Simulation summary

Within r2SCAN+rVV10, a free-standing (001) film of 6 cation layers cut from tetragonal (P42/nmc) ZrO2 (indexed on a 3.6 × 3.6 × 5.2 Å cell, with 1 × (O replaced by 2 Cl) on each face per 26 Å² cell) (remark: not checked against measurements; it may have no barrier to the lower form; only metastable) is found to have a longitudinal surface stress along the 5.08 Å edge of the surface cell (negative if compressive) of -4.82 N/m, a surface stress in the in-plane direction orthogonal to the 5.08 Å edge of the surface cell (positive values tensile) of -4.85 N/m and a shear surface stress abs(f$_{12}$) (axis 1 along the 5.08 Å lattice vector) of 1.10 N/m.